Computed values

crystal, space group, case, theory, vacuum work function [eV]
Pd₅InSe, "P4/mmm, no. 123", "(100) surface plane, terminated by a half-occupied layer of Pd₂In over Pd₃Se", r2SCAN, 4.4
TiW₇, "P4/mmm, no. 123", "(101) surface plane, terminated by TiW over 2 W", r2SCAN, 3.7
VMo₂O₆, "P4₂/mnm, no. 136", "(001) surface plane, terminated by Mo over 2 O", r2SCAN, 4.8
Y₂AgSe, "Cmcm, no. 63", "(110) surface plane, terminated by Ag over Y", r2SCAN, 3.4